Crystal & Space group & Method & Result \\
\hline
SnGeS4 & C2/m & r2SCAN+rVV10 shifted to the HSE06 gap & index of refraction at 589 nm approximately perpendicular to the bc-plane 2.93; refractive index n along [010] at λ = 589 nm 3.05; refractive index (589 nm, 6° from c) 3.07 \\
Sc11Fe4Ga9 & Cmmm & r²SCAN & DOS at E_F 0.39 per eV per atom \\
Tutton salt Tl2Zn(SO4)2·6H2O & - & HSE06 & computed E_g (direct) 6.07 eV; computed band gap with SOC 5.79 eV; computed SOC-corrected minimum direct gap 5.79 eV \\
rhombohedral Pu4KBr8 & R-3m, no. 166 & r2SCAN+rVV10 & m_n* parallel to the (001) plane 11 m0 \\
rhombohedral Zn8Au6Sc & R-3, no. 148 & r²SCAN & unscreened Drude plasma frequency ħω_p 4.38 eV; minimum unscreened plasma energy over polarizations 4.14 eV; energy of the lowest plasmon mode 11.13 eV; Q_LSP (−ε′/ε″) at 633 nm 0.03; solar absorptance of an opaque sample 35 %; T_vis of a 10 nm film 18 % \\
LiTl3U2Se6 & C2/m & r2SCAN+rVV10 & average volume per atom 28.4 Å3/atom \\
cubic Ru4Sc11 & Fm-3m, no. 225 & r²SCAN & stiffness coefficient c11 138 GPa; stiffness coefficient c12 77.1 GPa; stiffness coefficient c44 19.9 GPa \\
tetragonal GaPtV2 & P4/mmm, no. 123 & r²SCAN & vanadium 3d occupation number per atom 3.9; normalized first moment of the occupied V 3d projected density of states about E_F -1.57 eV; platinum 5d occupation number per atom 8.9; normalized first moment of the occupied Pt 5d projected density of states about E_F -3.98 eV; gallium 4s occupation number per atom 1.2; normalized first moment of the occupied Ga 4s projected density of states about E_F -7.42 eV \\
hexagonal BiPd2Sb & P-6m2, no. 187 & r²SCAN & unsigned quadrupole coupling constant (QCC) of Bi 134 MHz; highest Bi NQR frequency 22.3 MHz; Sb-site V_zz 2.43 ×10²¹ V/m²; η of the EFG at Sb 0.00; unsigned quadrupole coupling constant (QCC) of Sb 32.0 MHz; highest Sb NQR frequency 9.59 MHz \\
Y3CuAg & Cmcm & r²SCAN & largest sphere-integrated spin magnetic moment 0.22 μ_B \\
triclinic C17H13F4NOS & P-1, no. 2 & r2SCAN+rVV10 & avg. Bader vol. (C) 9.3 Å^3; avg. Bader vol. (H) 6.0 Å^3; avg. Bader vol. (O) 17.5 Å^3; avg. Bader vol. (N) 10.6 Å^3; avg. Bader vol. (S) 23.8 Å^3; avg. Bader vol. (F) 15.1 Å^3 \\
tetragonal Ag2RuSc2 & I4/mmm, no. 139 & r²SCAN & B_0 114 GPa \\